Ti4Be2ZnB4 (Cmmm) by DFT (PBEsol) => mass per unit volume 4.72 g/cm3, E_compound − E_competing phases 34 meV per atom, DOS at the Fermi level 0.34 per eV per atom
sodium metaphosphate (NaPO3) (P21/c) by DFT (r2SCAN) => compression modulus 36 GPa
Sr4CdSi7 (C2) by DFT (r2SCAN) => mass per unit volume 3.88 g/cm3, E_compound − E_competing phases 30 meV per atom, E_coh 3.81 eV per atom, DOS at the Fermi level 0.29 per eV per atom
Mg2Zn5Al2O14H14Br4Cl2F4 (P-1), gap: HSE06, wavelength: 589, thickness: 500 by r²SCAN with spin-orbit coupling, by independent particles and with the shift to HSE06's gap, at 589 nm => index of refraction at λ = 589 nm with spin–orbit interaction (if hν is below the direct bandgap) 1.93, birefringence at 589 nm (if below the direct band gap, with SOC) 0.854
In4GaN5 (Cmc21), (100) surface by r²SCAN+rVV10 => γ_surf 1.75 J m-2
MgGa5N6 (P31m) by DFT (r2SCAN) => magnetic moment 0.00 μB per atom
Ru2ZrSi (Fm-3m), temperature: 900, carriers: holes, doping: 19 by r²SCAN's bands with HSE06's correction to the gap (with spin-orbit coupling) => calculated band gap in the presence of spin-orbit coupling 0.90 eV
Nb5SiSb2 (Pnma) by r²SCAN+rVV10, with independent particles => optical constant k of the film at 193 nm 2.34, film refractive index at 193 nm 2.03, thickness for OD 3 at 193 nm 45 nm